Calculated properties

We ran transition-state theory on r²SCAN+rVV10 on one HCl molecule in OSG (SiCOH) with a Si-CH2-Si to Si-O-Si ratio of 1:3 (Si32C16O48H32 cell) (single-cell bottleneck, center-to-nearest-atom distance 2.03 Å in the pristine glass, closest approach 1.89 Å between H and O) (remark: not checked against measurements; the glass is a bond-switching model; what the saddle joins is unconfirmed; the barrier is only a lower bound for its path; uncertain by an order of magnitude or more; a real film may be far more permeable) and found that its log10 of the permeability in mol/(m s Pa) (that cell's, dilute gas, 200 °C) is -18.0 and its log10 of the permeability in mol/(m s Pa) (that cell's, dilute gas, 400 °C) is -17.1.
When one Ar atom on free-standing pristine monolayer 1H-MoS2 (at the transition state for passing through) is calculated with r²SCAN+rVV10, the distance from the sheet's mid-plane is 0.01 Å, the Bader charge of Ar is -0.13 e, the shortest distance from the guest Ar to the sheet's Mo is 2.24 Å, the widening of the opening (mean in-plane move of the nearest atoms away from the guest) is 0.40 Å, the largest displacement of an atom of the sheet is 0.40 Å and the deformation energy of the sheet is 5.33 eV.
When the gas-phase reaction TiCp(OMe)3 + H2 → TiH(OMe)3 + CpH is calculated with PBE0-D3(BJ) (remark: not checked against measurements), the reaction enthalpy at 298 K is 133.4 kJ/mol and the reaction entropy at 298 K and 1 bar is 71 J/(mol K).
We ran rev-vdW-DF2//r²SCAN+rVV10 on the etch step (*O)Si(OH)3 + H2O(g) + H2O(g) → *OH + H2O(g) + Si(OH)4(g) (H2O breaking the last Si-O back bond, with a second H2O as the proton's relay; once the site has reacted with 1 H2O) on α-quartz SiO2(0001) with a geminal silanol density of 9.7 nm⁻² (periodic slab with a lateral area of 1.44 nm²) (remark: r2SCAN+rVV10 missed its lab check on barriers; a better way to the gas may need less; a higher saddle may lie on the way) and found that its overall barrier (largest rise from any state to a later one, desorption included) is 2.30 eV.
When the reaction NiCp2 → Ni(C5H5)* + C5H5* (NiCp2 = bis(cyclopentadienyl)nickel) on bare Ru(0001) (1.01 nm² cell) is calculated with optB88-vdW//r²SCAN+rVV10 (remark: not checked against measurements), the reaction energy (from the separated reactants to the adsorbed products, with the surface annealed) is -3.94 eV.
When the aqueous conversion of [Cd(C2H3O2)(H2O)6]⁺ (pentagonal bipyramidal, singlet, ligand bound by 1 carboxyl O) to [Cd(C2H3O2)(H2O)4]⁺ (octahedral, singlet, ligand bound by 2 carboxyl O) (balanced by liquid water; ligand, in any protonation state: acetate) is calculated with ωB97M-V/SMD//B3LYP-D4 with no outer waters (remark: not checked against measurements), the standard Gibbs energy change at 25 °C is -18.1 kJ/mol.
When wurtzite Al0.67Sc0.33N with Ti on 4.17% of the cation sites and C on 4.17% of the anion sites (cell relaxed to zero stress, single Al30Sc16Ti2C2N46 SQS, all units switched together via the layered hexagonal phase) is calculated with HSE06 on r²SCAN+rVV10 geometries, the calculated band gap (at the transition state) is 2.35 eV.
We ran RPBE on rescaled rev-vdW-DF2 geometries on one Mo atom filling a single Si vacancy 2.5 Å beneath the Ni/Si-terminated (111) facet of NiSi (cell edges b₀ < a₀ < c₀) (remark: the same calculation in rev-vdW-DF2 missed its lab check on pure metals; a whole plane shifted sideways, so it may depend on the slab's size) and found that its substitution energy (Mo taken from solid Mo, Si returned to solid Si) is 1.89 eV and its segregation energy (from the like site 4.9 Å deep, negative if this site is favored) is -0.63 eV.